DFT results

We ran DFT (r2SCAN) on cubic LiSc3O3N (Pm-3m) and found that its ρ is 4.04 g/cm^3, its formation energy with respect to competing phases is -10 meV atom⁻¹, its cohesive energy per atom is 6.39 eV atom⁻¹ and its D(E_F) is 0.15 per eV per atom.
We ran DFT (r2SCAN) on tetragonal ordered Sr2Ge0.5Si0.5B2O7 (P-4) and found that its electronic part of the relative permittivity (ε_el) is 3.05, its lowest zone-center optical phonon frequency is 105 1/cm and its highest zone-centre vibrational frequency including the LO shift is 1332 1/cm.
We ran r2SCAN+U on tetragonal ZnCrRhO4 (P4_122) and found that its calculated lowest direct bandgap is 1.75 eV.
We ran DFT (r2SCAN) on orthorhombic Cs5GeBi2As (Pnma) (temperature: 300) and found that its largest eigenvalue of κ_lat (r2SCAN, phonon BTE, T = 300 K) is 0.31 W/m·K, its mean κ_lat at 300 K with no phonon–isotope scattering (r2SCAN phonon BTE) is 0.24 W/m·K, its relative weight of four-phonon processes in the scattering of heat-conducting phonons at 300 K (r2SCAN Boltzmann transport) is 13.0 %, its phonon mean free path at which the normalized cumulative κ_L reaches 0.5 (BTE with r2SCAN, T = 300 K) is 8.0 nm, its phononic thermal conductivity κ_ph parallel to the crystallographic a axis at 300 K from the BTE at the r2SCAN level is 0.20 W/m·K and its lattice thermal conductivity along the b axis at 300 K (BTE, r2SCAN) is 0.31 W/m·K.